Calculated properties

Formula & Space group & Functional & Formation energy per atom [eV per atom] \\
\hline
CoIn & #191 & r2SCAN & 0.02 \\